Computed values

DFT-r2SCAN run on surplus Zn atom in BPSG with three B and two P atoms per 14 Si atoms, total cell charge +1, mean over cells of the lowest-energy site (remark: the glass is a bond-switching model) finished: net atomic charge of Zn from Bader analysis = 0.83 e, M_tot = 1 μ_B
PBEsol ΔSCF on r²SCAN+rVV10 geometries run on pristine InP (110) facet, O atom (bonded to C, and to In of the surface) of intact adsorbed HCOOH, adsorbed at a surface density of 0.68 × 10¹⁴ per cm² (remark: not checked against measurements; less sure, as electrons probably drifted into a level that the hole pulls down) finished: ΔBE(O 1s) vs. O bonded to C in HCOOH(g) = -1.32 eV
DFT-HSE06 run on cubic diindium trioxide, Ga_In–N_O center, charge 0, spin 1/2, on the In site with 6 O at a mean 2.19 Å, about C1 symmetry, nucleus: O with 4 In at 2.15 to 2.22 Å, 2.88 Å from the atom with the most spin finished: l = 1 component of the spin population in the atom's PAW sphere = 0.025 electrons
PBEsol on r²SCAN+rVV10 geometries run on unsupported 6-cation-layer (010) slab cleaved from ferroelectric o-HfO2 (Pca21), polar axis c, 2×1 cell, bare, doped with 2 La for Hf and 1 O vacancy per 53 Å² cell, dopants in the outermost cation layer at the face with the higher vacuum level before doping (remark: the same calculation in r2SCAN+rVV10 missed its lab check; includes a lasting rearrangement of the host; includes the doped film's leaving its phase with the dopants in the middle) finished: E_seg(La) relative to mid-slab sites (negative if the segregated site is preferred) = -0.238 eV per La
DFT-PBEsol run on moly disilicide (MoSi2) (I4/mmm), Mo–vacancy pair on the Si sublattice (remark: the same calculation in r2SCAN missed its lab check on diffusion in compounds; uses lower magnetic states in which it wasn't relaxed; may not be converged with the cell's size) finished: E_a for diffusion in the a–b plane, formation energy included, stoichiometric material at 300 °C = 6.73 eV
rev-vdW-DF2 run on RhCl3* dissociation to RhCl2* and Cl* on the Al/Rh-terminated RhAl(110) surface at a preadsorbed CH3 coverage of 7.9 nm⁻², slab area 1.01 × 10⁻¹⁴ cm² per cell (remark: this method missed its lab check on clean surfaces' barriers; an adsorbed state may be short-lived) finished: E_a from the adsorbed reactant = 0.49 eV
r²SCAN + Landauer transport run on Cu substituting for Ni at the Σ5 (210)[001] symmetric tilt grain boundary in CsCl-type NiAl, 5.45 solute atoms per nm² (remark: this method missed its lab check on pure metals' clean boundaries; may not be converged) finished: excess specific resistance relative to the clean boundary = 0.091 fΩ m², area-normalized resistance = 0.908 fΩ m², mean electron reflection probability = 48.0 %, G/A (Landauer) = 0.5287 ×10¹⁵ S/m²
ωB97M-V/C-PCM//B3LYP-D4 run on the aqueous cleavage of the Si-H bond of SiH(GeH3)2-H (a cluster model of SiGe) by OH⁻ with N(CH3)4⁺, 3 further explicit waters, etchant at 1 mol/L, its parts already together, associative path (remark: this method missed its lab check; no saddle was found, so a constrained structure stands in for it) finished: ΔG of TS2 vs. separated reactants (Si–H cleavage, 25 °C) = 56.9 kJ mol⁻¹
DFT-r2SCAN run on A-lanthanum sesquioxide, Ge_La, spin state with total moment 0 μB for defect charge +1 and 1 μB for defect charge 0 (remark: one charge is never the lowest (negative U); from an extrapolated curve; such values missed their lab check) finished: lattice relaxation energy in charge state 0, starting from the relaxed structure of charge state +1 = 1.44 eV, Huang–Rhys factor in charge state 0, starting from the geometry of charge state +1 = 43
ωB97M-V/SMD//B3LYP-D4 run on the aqueous cleavage of the Si-O bond of Si(OH)3-OB(OH)3⁻ (a cluster model of borosilicate glass) by HF2⁻ with NH4⁺, 3 further explicit waters, etchant at 1 mol/L, its parts already together, associative path (remark: this method missed its lab check) finished: effective activation Gibbs energy at 25 °C (maximum rise above the lowest preceding minimum, reactants included) = 46.5 kJ mol⁻¹, log10 of the Eyring rate constant per bond (s⁻¹) at 25 °C and 1 M preassociated etchant = 4.6
r²SCAN ΔSCF run on amorphous In-Ga-O with In:Ga = 1:2, O atom (neighbours In at 2.11 Å (which has 5 O), Ga at 2.14 Å (5 O), In at 2.18 Å (6 O), In at 2.19 Å (5 O)), pristine, quenched model 5 (remark: not checked against measurements; a learned potential made the glass) finished: O 1s core-level binding energy shift relative to the O average in the defect-free film = 0.04 eV
DD-r²SCAN run on zinc-blende gallium(III) antimonide (F-43m), V_Sb–H_i center, ground-state structure at each charge state q (remark: not checked against measurements) finished: lowest eigenvalue of the elastic dipole tensor in charge state 0 (positive for lattice expansion) = -14.7 eV, intermediate eigenvalue of the elastic dipole tensor in charge state 0 (positive for lattice expansion) = -3.6 eV, largest principal value of the elastic dipole tensor in charge state 0 (positive for lattice expansion) = 1.2 eV
ωB97M-V/SMD//B3LYP-D4 run on Si–O bond cleavage in Si(OH)3-OH via acid hydrolysis with H3O⁺ in water, 1 additional explicit water molecule(s), etchant 1 mol/L, associative pathway (remark: this method missed its lab check; the change with temperature is unreliable; with so few waters the barrier may be far off) finished: effective activation Gibbs energy at 80 °C (maximum rise above the lowest preceding minimum, reactants included) = 64.1 kJ mol⁻¹, log10(k_Eyring/s⁻¹) per bond at 80 °C with 1 mol/L etchant = 3.4, effective activation Gibbs energy at 160 °C (maximum rise above the lowest preceding minimum, reactants included) = 76.1 kJ mol⁻¹, log10(k_Eyring/s⁻¹) per bond at 160 °C with 1 mol/L etchant = 3.8
RPBE//rev-vdW-DF2 run on H2 on CH2CHCH2/Mo(321) at a precoverage of 2.7 CH2CHCH2/nm², slab area 1.11 × 10⁻¹⁴ cm² per cell (remark: the same calculation in rev-vdW-DF2 missed its lab check on clean surfaces) finished: E_ads (negative if bound) = -0.04 eV
RPBE on r²SCAN+rVV10 geometries run on wurtzite-type Al0.67Sc0.33N(0001) capacitor with Ti-terminated TiN(111) electrodes at zero bias, 8 cation planes thick, ordered alloy with zigzag chains of the rarer cation, rock-salt TiN strained to fit the film, abrupt single-domain model, with 1 N removed and 1 O added for each outermost cation at its top interface (remark: not checked against measurements; the electrode is strained by up to 5.6%; a band edge is near the Fermi level in r2SCAN+rVV10, so carriers may spill into the film; such voltages were far off in lab checks, mostly with the wrong sign) finished: built-in voltage V_bi (top minus bottom electron barrier, D = 0) = -0.50 V
DFT-PBEsol run on low-cristobalite SiO2(101) (single-silanol coverage: 4.9 nm⁻²), band of the O-H stretch of OH bonded to Si (one mode per cell) at the reacting site before the step In-O-H* + HfCl4 → In-O-HfCl3* + HCl (earlier: InMe3 binds at O-H and loses Me as CH4, then H2O replaces the grafted group's Me with OH, releasing CH4 (twice)), computational cell 1.6 nm² in area finished: avg. bond length (stretching bonds) = 0.978 Å
optB88-vdW//rev-vdW-DF2 run on reaction cyclo[CH(SiH3)CHCHCHCH]* → (Cp)* + SiH3* on Si-terminated ZrSi2(021) (axes c < a < b) (remark: not checked against measurements) finished: ΔE_r (each adsorbed species calculated separately) = -0.73 eV
r²SCAN on r²SCAN+rVV10 geometries run on free-standing wurtzite (P6_3mc) ZnO(10-10) slab with 6 cation layers, 1 Ca_Zn in a bare 2×1 cell of 34 Å², dopants in the innermost layers (remark: not checked against measurements) finished: solution energy (taking up rock-salt CaO and giving off wurtzite ZnO) = 0.545 eV per Ca, size of the change in the vacuum-level discontinuity caused by doping = 0.15 eV
HSE06 ΔSCF run on pseudomorphic Al0.25Ga0.75As layer on a GaAs(001) substrate, As atom (bonded to 1 Al at 2.43 Å and 3 Ga at 2.45 to 2.48 Å; 4.1 Å from the defect's centre; 4.9 Å into the Al0.25Ga0.75As from the interface) at Ga on As's site (charge -1; spin moment 1 μB; 4.9 Å into the Al0.25Ga0.75As from the interface) in a stack (remark: atoms' shifts narrowly missed their lab check; one small model of the interface; the alloy is an ordered stand-in; the mean of any spin-split line; not converged with the cell's size; includes this model's interface dipole) finished: As 3d core-level shift relative to the mean binding energy inside defect-free GaAs = -0.42 eV
PBEsol ΔSCF on HSE06 geometries run on 4H-SiC substrate with its polar faces covered by nitrided SiO2, N atom (bonded to 3 Si at 1.78 to 1.80 Å; 2.8 Å from the defect's centre; 1.0 Å into the 4H-SiC from the interface at the C face (000-1) of 4H-SiC) at interstitial H (charge -1; 0.5 Å into the amorphous SiO2 from the interface at the C face (000-1) of 4H-SiC) in a stack (remark: atoms' shifts narrowly missed their lab check; one small model of the interface; its carriers may lie in a trap of the stack's own; the H stays a proton, with its electrons on the stack's own atoms) finished: N 1s core-electron binding energy (CEBE) from the 4H-SiC VBM, with one-line calibration to experiment = 396.43 eV
DD-r²SCAN run on α-gallium mononitride, Li_Ga–O_N center, spin state with total moment 1 μB for defect charge 0 and 0 μB for defect charge -1 (remark: such values missed their lab check) finished: effective phonon energy ħΩ in charge state 0, along the 0/-1 configuration coordinate = 36 meV, lattice relaxation energy in charge state -1, starting from the relaxed structure of charge state 0 = 0.87 eV, Huang–Rhys factor in charge state -1, starting from the geometry of charge state 0 = 18, effective phonon energy ħΩ in charge state -1, along the 0/-1 configuration coordinate = 45 meV, full width at half maximum of the emission band at 0 K for electron capture at charge 0 = 0.48 eV
PBEsol on HSE06 geometries run on hafnium zirconate (HfZrO4) (Pc), Al_Hf–H_i center, polar orthorhombic phase, Hf and Zr in alternate (001) planes, charge +1, spin 1/2, about C1 symmetry, nucleus: O with 2 Zr at 2.13 to 2.33 Å and 2 Hf at 2.17 to 2.22 Å, 2.75 Å from the atom with the most spin (remark: a lower, rearranged state exists) finished: ¹⁷O hyperfine coupling (A_xx + A_yy + A_zz)/3 = -2.15 MHz, electron–nuclear dipolar coupling constant T for ¹⁷O (A∥ = A_iso + 2T) = -3.42 MHz, ¹⁷O quadrupolar coupling constant C_Q = -1.36 MHz, spin density integrated over the atom's Voronoi cell = 0.019 electrons
HSE06 on r²SCAN geometries run on amorphous In-Zn oxide (In:Zn = 1:2), O atom (bonded to 2 In and 2 Zn; to 1 In and 3 Zn without the defect; 1.57 Å from the defect) at an O vacancy (charge +2; the missing O was bonded to 2 In and 2 Zn; nearest metals Zn at 1.9 Å, In at 1.9 Å, Zn at 2.0 Å, In at 2.5 Å and Zn at 3.0 Å) (remark: such values missed their lab check; a learned potential made the glass) finished: C_Q(¹⁷O) = -2.66 MHz
r²SCAN on HSE06 geometries run on beta-Ga2O3 (C2/m), Al on Ga's site next to Ca on Ga's site, charge 0, spin 1/2, on the Ga site with 6 O at a mean 2.00 Å and the Ga site with 6 O at a mean 2.00 Å, about C1 symmetry, nucleus: Ga with 4 O at 1.81 to 1.92 Å, 1.92 Å from the atom with the most spin (remark: the isotropic part lacks core polarization; in a test radical the isotropic part was over 25% off the all-electron value) finished: A_iso(⁶⁹Ga) = -69.8 MHz, dipolar hyperfine coupling T(⁶⁹Ga) (A∥ = A_iso + 2T) = 1.57 MHz